Simulation summary

We ran PBEsol on InS (Pnnm) (+1% biaxial strain in the (100) plane, other dimensions held) and found that its E_strain is 1.654 meV/atom and its mean in-plane stress (negative in compression) is 1.120 GPa. When α′-Ag3In (+1% [111] uniaxial strain, lateral dimensions fixed) is calculated with HSE06 (remark: doubtful: the k-mesh, or the interpolation on it, may be too coarse), the E_strain is 0.863 meV/atom and the uniaxial tensile stress (negative in compression) is 1.410 GPa. We ran PBEsol on AgAu2TeSe3I (Cm, monoclinic) (+3% [001] uniaxial strain) and found that its E_strain is 0.448 meV/atom and its uniaxial tensile stress (negative in compression) is 0.204 GPa. We ran PET-OMat-S (machine-learned potential) on Al5AsSb4 (R3m, rhombohedral) (+3% [1-100] uniaxial strain, lateral dimensions fixed) and found that its E_strain is 7.426 meV/atom and its uniaxial tensile stress (negative in compression) is 2.681 GPa. We ran PET-OMat-S+D3(BJ) (machine-learned potential) on 3R-MoS2 (R3m, rhombohedral) ([1-100], [0001] shear strain component = +3.6%) and found that its E_strain is 1.101 meV/atom and its shear stress is 0.596 GPa. We ran r2SCAN+SOC on Cu2Ga2STe3 (C2, monoclinic) ((001) in-plane biaxial strain of +1%) and found that its E_strain is 1.521 meV/atom and its mean in-plane stress (negative in compression) is 0.967 GPa. When HfZrO4 (Cmmm) (+1.5% biaxial strain in the (100) plane) is calculated with PET-MAD-S 1.6 (machine-learned potential), the E_strain is 9.518 meV/atom and the mean in-plane stress (negative in compression) is 7.808 GPa. We ran EAM (force field) on intermetallic Co2PtNi (I4/mmm, tetragonal) ((100) in-plane biaxial strain of -2%) and found that its E_strain is 5.002 meV/atom and its mean in-plane stress (negative in compression) is -3.620 GPa. When Ba2Bi2O2S3 (C2/m, monoclinic) ((100) in-plane biaxial strain of -2.25%) is calculated with optB88-vdW, the E_strain is 6.421 meV/atom and the mean in-plane stress (negative in compression) is -1.844 GPa. We ran r2SCAN on Sr2AlNbO6 (Fm-3m) (-0.5% biaxial strain in the (110) plane) and found that its E_strain is 0.726 meV/atom and its mean in-plane stress (negative in compression) is -1.987 GPa. We ran PBEsol on InGa2AlSb4 (indium gallium aluminum antimonide) (I-4, tetragonal) (+3% [110] uniaxial strain) and found that its E_strain is 5.839 meV/atom and its uniaxial tensile stress (negative in compression) is 2.036 GPa. We ran r2SCAN on chalcopyrite AgGaTe2 ((110) in-plane biaxial strain of -1.5%) and found that its E_strain is 3.377 meV/atom and its mean in-plane stress (negative in compression) is -1.178 GPa. We ran PET-OMat-S (machine-learned potential) on YSc2GaN4 (yttrium scandium gallium nitride) (Cmmm, orthorhombic) ((001) in-plane biaxial strain of -2.4%) and found that its E_strain is 16.11 meV/atom and its mean in-plane stress (negative in compression) is -9.207 GPa. We ran PBEsol on In2BP3 (I-4m2) (-3% uniaxial strain along [001]) and found that its E_strain is 5.903 meV/atom and its uniaxial tensile stress (negative in compression) is -2.976 GPa. When TaNbAs4 (tantalum niobium arsenide) (Cm, monoclinic) (+1.5% [001] uniaxial strain) is calculated with PBEsol, the E_strain is 3.025 meV/atom and the uniaxial tensile stress (negative in compression) is 3.635 GPa. When SnGeBi2Te5 (R3m, rhombohedral) (+2.4% [1-100] uniaxial strain) is calculated with vdW-DF3-opt1, the E_strain is 2.631 meV/atom and the uniaxial tensile stress (negative in compression) is 1.128 GPa. We ran PBEsol on SrTiO3 (strontium titanium oxide) (P2_1/m, monoclinic) (+3% [001] uniaxial strain) and found that its E_strain is 2.743 meV/atom and its uniaxial tensile stress (negative in compression) is 1.857 GPa. We ran SOGGA on argutite (GeO2) ([001], [100] shear strain component = +3.6%) and found that its E_strain is 5.445 meV/atom and its shear stress is 5.156 GPa. When Cu2ZnSnS4 (I-4) (+3.6% biaxial strain in the (001) plane) is calculated with vdW-DF3-opt1, the E_strain is 12.06 meV/atom and the mean in-plane stress (negative in compression) is 2.690 GPa. We ran CHGNet 0.3.0 (machine-learned potential) on KCuCl2 (I-42d) (+1.5% biaxial strain in the (001) plane) and found that its E_strain is 1.467 meV/atom and its mean in-plane stress (negative in compression) is 0.600 GPa. When Cs2KNaOI2 (Immm, orthorhombic) ((001) in-plane biaxial strain of -2.4%) is calculated with r2SCAN, the E_strain is 6.398 meV/atom and the mean in-plane stress (negative in compression) is -1.195 GPa. We ran PET-OMAD-S (machine-learned potential) on AgSn2 (Fm-3m) (+0.8% biaxial strain in the (111) plane) and found that its E_strain is -0.349 meV/atom and its mean in-plane stress (negative in compression) is -0.227 GPa. We ran r2SCAN on HfSn3O8 (hafnium tin oxide) (P-4m2, tetragonal) (-0.5% [001] uniaxial strain) and found that its E_strain is 0.157 meV/atom and its uniaxial tensile stress (negative in compression) is -0.720 GPa. We ran GFN1-xTB (tight binding) on zinc-blende BeSe (F-43m) (+1.6% biaxial strain in the (110) plane, other dimensions held) and found that its E_strain is 6.010 meV/atom and its mean in-plane stress (negative in compression) is 3.415 GPa. When CaMg2H6 (P4/mmm) (+0.8% biaxial strain in the (110) plane) is calculated with PBEsol, the E_strain is 0.488 meV/atom and the mean in-plane stress (negative in compression) is 0.832 GPa. When Sc3CuO6 (scandium copper oxide) (P-1, triclinic) ((010)-plane biaxial strain: +3%, cell clamped out of plane) is calculated with MACE-MPA-0 (machine-learned potential), the E_strain is 21.76 meV/atom and the mean in-plane stress (negative in compression) is 9.697 GPa. When rhombohedral BN ((0001) in-plane biaxial strain of +1.5%) is calculated with GFN1-xTB (tight binding), the E_strain is 13.37 meV/atom and the mean in-plane stress (negative in compression) is 14.92 GPa. When intermetallic Pd2In3 (P-3m1, trigonal) ((0001) in-plane biaxial strain of -1.6%) is calculated with HSE03 (remark: doubtful: the k-mesh, or the interpolation on it, may be too coarse), the E_strain is 4.878 meV/atom and the mean in-plane stress (negative in compression) is -2.184 GPa. When Ba2Pd2SiGe5 (Amm2, orthorhombic) ([010], [100] shear strain component = +3.6%) is calculated with HISS (remark: doubtful), the E_strain is 1.529 meV/atom. We ran LDA on Zn2SSe (P-4m2, tetragonal) ((001)-plane biaxial strain: +2.4%, cell clamped out of plane) and found that its E_strain is 11.66 meV/atom and its mean in-plane stress (negative in compression) is 3.753 GPa. When In4AlP4As (Imm2, orthorhombic) ((010) in-plane biaxial strain of +3%) is calculated with r2SCAN, the E_strain is 19.12 meV/atom and the mean in-plane stress (negative in compression) is 3.947 GPa. When Ti3Mo2Si2C7 (R3m, rhombohedral) ((0001) in-plane biaxial strain of -0.75%) is calculated with PBEsol, the E_strain is 1.408 meV/atom and the mean in-plane stress (negative in compression) is -2.369 GPa.